First-principles data

Task: estimate the r²SCAN+U+rVV10 result for WMoO6 (P-1).
Answer: position of the strongest Raman peak above 50 cm⁻¹ 825 1/cm, scattering efficiency S of the strongest band at Raman shifts above 50 cm⁻¹ 4333.9 10⁻⁹ per cm and steradian, Raman efficiency summed over all non-longitudinal modes above 50 cm⁻¹ 24177.6 10⁻⁹ per cm and steradian, area of the most intense Raman band as a percentage of the total spectral area 18 % and ω_max(Γ) without LO-TO splitting 1056 1/cm